Simulation summary

At the DFT (PBEsol) level, BaZnGa2Mg [I-4m2] (cell parameters taken from BaZnGa2Al) shows a resistivity from phonons at 300 K (in the basal plane) of 20.89 μΩ cm, a resistivity from phonons at 300 K (along c) of 16.10 μΩ cm, an electron-phonon coupling constant λ of 0.378 and an electrons' mean free path at 300 K of 8.804 nm.